GGA-PBEsol run on ordered Mg0.5Zn0.5O (space group Cm), ε_[010] = +1.2%, uniaxial finished: directionally averaged hole effective mass (harmonic mean) = 0.907 m_e, strain energy Es = 0.551 meV per atom, uniaxial stress (tension positive) = 1.351 GPa
LAK run on HfTi3Si3Ge (space group Pm) (remark: doubtful: it includes the strain energy of another functional's geometry) finished: formation energy per atom = -0.66 eV atom⁻¹
r2SCAN+D3(BJ) run on Cs2CuF6 (space group Fm-3m), ε_[111] = -3%, uniaxial finished: net magnetic moment μ = 0.11 Bohr magnetons per atom
HSEsol run on ordered PbS0.5Se0.5, two-dimensional (2D) nanosheet, uniaxial strain of +1% parallel to the shortest primitive vector finished: theoretical band gap = 1.64 eV
GGA-PBE run on CdIn4As4S (space group R3m) finished: unit-cell parameter a = 4.349 angstrom, cell parameter along the c axis = 53.08 angstrom, density ρ = 5.177 g/cm³, average nearest-neighbor distance ⟨dNN⟩ = 2.633 angstrom
PBE+D4 run on Ga2Al2AsP3 (space group Fmm2) finished: volume = 20.8 Å^3/atom
GGA-PBE run on LaLuAl2O6 (space group R32) finished: electron effective mass = 1.77 m_e
r2SCAN+D3(BJ)-ATM run on ordered InSb0.25P0.75 (space group P-43m) finished: formation energy per atom = -0.28 eV atom⁻¹